* CuLaSTe in P2_1/c, #14: HSE06 mean distance from La to its 4 nearest neighbours 2.934 Å